DFT results

* rhombohedral Mg3Zr2Pt2 (space group R-3m, No. 166): DFT-r2SCAN field gradient Vzz (Zr) 8.89 ×10²¹ V/m², field gradient's asymmetry (Zr) 0.00, quadrupole coupling size (Zr) 37.8 MHz, highest NQR line (Zr) 11.4 MHz
* monoclinic Na4CuPoO6 (space group C2/c, No. 15): r2SCAN+U field gradient Vzz (Cu) -10.7 ×10²¹ V/m², field gradient's asymmetry (Cu) 0.18, quadrupole coupling size (Cu) 56.8 MHz, highest NQR line (Cu) 28.5 MHz, field gradient Vzz (Po) 15.2 ×10²¹ V/m², field gradient's asymmetry (Po) 0.11
* rhombohedral LaYBi2 (space group R-3m, No. 166): r2SCAN+rVV10 field gradient Vzz (Bi) 0.11 ×10²¹ V/m², field gradient's asymmetry (Bi) 0.00, quadrupole coupling size (Bi) 1.10 MHz, highest NQR line (Bi) 0.184 MHz
* tetragonal Fe6Zn2C (space group P4/mmm, No. 123): DFT-r2SCAN field gradient Vzz (Zn) 0.39 ×10²¹ V/m², field gradient's asymmetry (Zn) 0.00, quadrupole coupling size (Zn) 1.16 MHz, highest NQR line (Zn) 0.348 MHz, field gradient Vzz (C) 0.09 ×10²¹ V/m², field gradient's asymmetry (C) 0.00
* tetragonal LaAg5Cl8 (space group I-4, No. 82): DFT-r2SCAN field gradient Vzz (La) 8.37 ×10²¹ V/m², field gradient's asymmetry (La) 0.00, quadrupole coupling size (La) 41.7 MHz, highest NQR line (La) 8.94 MHz
* Hf2WFe5B2 (space group P4/mbm): DFT-r2SCAN field gradient Vzz (Hf) -9.14 ×10²¹ V/m², field gradient's asymmetry (Hf) 0.72, quadrupole coupling size (Hf) 745 MHz, highest NQR line (Hf) 151 MHz, field gradient Vzz (W) -5.85 ×10²¹ V/m², field gradient's asymmetry (W) 0.00
* orthorhombic YMgZn5 (space group Pnma, No. 62): DFT-r2SCAN field gradient Vzz (Y) 0.80 ×10²¹ V/m², field gradient's asymmetry (Y) 0.12, field gradient Vzz (Mg) -0.32 ×10²¹ V/m², field gradient's asymmetry (Mg) 0.42, quadrupole coupling size (Mg) 1.52 MHz, highest NQR line (Mg) 0.442 MHz
* LaRhCuGa2 (space group P4/nmm): DFT-r2SCAN field gradient Vzz (Cu) 1.80 ×10²¹ V/m², field gradient's asymmetry (Cu) 0.00, quadrupole coupling size (Cu) 9.57 MHz, highest NQR line (Cu) 4.78 MHz
* orthorhombic ordered Rb0.5Na0.5AgBr2 (space group I222, No. 23): r2SCAN+rVV10 field gradient Vzz (Rb) -0.43 ×10²¹ V/m², field gradient's asymmetry (Rb) 0.01, quadrupole coupling size (Rb) 1.38 MHz, highest NQR line (Rb) 0.692 MHz, field gradient Vzz (Na) 0.25 ×10²¹ V/m², field gradient's asymmetry (Na) 0.88
* monoclinic Y2Ag3SnS6 (space group C2/m, No. 12): DFT-r2SCAN field gradient Vzz (Y) 2.58 ×10²¹ V/m², field gradient's asymmetry (Y) 0.01, field gradient Vzz (Sn) 1.56 ×10²¹ V/m², field gradient's asymmetry (Sn) 0.17
* Zr2FePtBi2 (space group I-42d): DFT-r2SCAN field gradient Vzz (Zr) 0.55 ×10²¹ V/m², field gradient's asymmetry (Zr) 0.41, quadrupole coupling size (Zr) 2.34 MHz, highest NQR line (Zr) 0.682 MHz, field gradient Vzz (Fe) 0.45 ×10²¹ V/m², field gradient's asymmetry (Fe) 0.00
* orthorhombic FeCm3O6 (space group Cmc2_1, No. 36): r2SCAN+U field gradient Vzz (Fe) -4.75 ×10²¹ V/m², field gradient's asymmetry (Fe) 0.16
* Cs2Pb2Te2Se (space group C2/m): r2SCAN+rVV10 field gradient Vzz (Cs) -8.18 ×10²¹ V/m², field gradient's asymmetry (Cs) 0.36, quadrupole coupling size (Cs) 0.679 MHz, highest NQR line (Cs) 0.143 MHz, field gradient Vzz (Pb) 8.33 ×10²¹ V/m², field gradient's asymmetry (Pb) 0.60
* triclinic C12H9Br2NO2S (space group P-1, No. 2): r2SCAN+rVV10 field gradient Vzz (N) -9.63 ×10²¹ V/m², field gradient's asymmetry (N) 0.33, quadrupole coupling size (N) 4.76 MHz, highest NQR line (N) 3.96 MHz, field gradient Vzz (S) 5.25 ×10²¹ V/m², field gradient's asymmetry (S) 0.19
* monoclinic CaAu6 (space group C2/c, No. 15): DFT-r2SCAN field gradient Vzz (Ca) 1.56 ×10²¹ V/m², field gradient's asymmetry (Ca) 0.17, quadrupole coupling size (Ca) 1.54 MHz, highest NQR line (Ca) 0.328 MHz
* hexagonal LaCo6Si4 (space group P-6m2, No. 187): DFT-r2SCAN field gradient Vzz (La) -4.14 ×10²¹ V/m², field gradient's asymmetry (La) 0.00, quadrupole coupling size (La) 20.6 MHz, highest NQR line (La) 4.42 MHz
* monoclinic Tl2TcBr4Cl2 (space group C2/m, No. 12): r2SCAN+rVV10 field gradient Vzz (Tl) 2.47 ×10²¹ V/m², field gradient's asymmetry (Tl) 0.96, field gradient Vzz (Tc) -4.07 ×10²¹ V/m², field gradient's asymmetry (Tc) 0.07, quadrupole coupling size (Tc) 12.7 MHz, highest NQR line (Tc) 2.12 MHz
* Cd2Ge7O16 (space group P-4b2): DFT-r2SCAN field gradient Vzz (Cd) -9.87 ×10²¹ V/m², field gradient's asymmetry (Cd) 0.30
* tetragonal TiTa3Mn4 (space group P4/mmm, No. 123): DFT-r2SCAN field gradient Vzz (Ti) -0.61 ×10²¹ V/m², field gradient's asymmetry (Ti) 0.00, quadrupole coupling size (Ti) 3.67 MHz, highest NQR line (Ti) 0.787 MHz
* tetragonal Rh5Zn4Ga (space group P4/mmm, No. 123): DFT-r2SCAN field gradient Vzz (Ga) -0.94 ×10²¹ V/m², field gradient's asymmetry (Ga) 0.00, quadrupole coupling size (Ga) 3.88 MHz, highest NQR line (Ga) 1.94 MHz
* hexagonal Ba5(AsO4)3Cl (space group P6_3/m, No. 176): DFT-r2SCAN field gradient Vzz (As) 1.30 ×10²¹ V/m², field gradient's asymmetry (As) 0.02, quadrupole coupling size (As) 9.77 MHz, highest NQR line (As) 4.89 MHz, field gradient Vzz (Cl) 2.52 ×10²¹ V/m², field gradient's asymmetry (Cl) 0.00
* monoclinic Se2S (space group C2, No. 5): r2SCAN+rVV10 field gradient Vzz (Se) -59.0 ×10²¹ V/m², field gradient's asymmetry (Se) 0.36, field gradient Vzz (S) -22.8 ×10²¹ V/m², field gradient's asymmetry (S) 0.55, quadrupole coupling size (S) 38.2 MHz, highest NQR line (S) 20.0 MHz
* orthorhombic Gd3Co3Ga (space group Cmcm, No. 63): DFT-r2SCAN field gradient Vzz (Ga) 6.13 ×10²¹ V/m², field gradient's asymmetry (Ga) 0.96, quadrupole coupling size (Ga) 25.4 MHz, highest NQR line (Ga) 14.5 MHz
* tetragonal RbTl2TaSe4 (space group I-42m, No. 121): r2SCAN+rVV10 field gradient Vzz (Ta) 9.09 ×10²¹ V/m², field gradient's asymmetry (Ta) 0.00, quadrupole coupling size (Ta) 697 MHz, highest NQR line (Ta) 149 MHz, field gradient Vzz (Se) -5.69 ×10²¹ V/m², field gradient's asymmetry (Se) 0.79